tetragonal Cd6LaSc (No. 123), +0.8% biaxial strain in the (001) plane | r²SCAN | density of electronic states g(E) within roughly 0.2 eV on either side of the Fermi level: 0.383 states/eV per atom | E_strained − E_unstrained: 0.450 meV per atom | half-trace of the in-plane stress tensor (compression negative): 0.376 GPa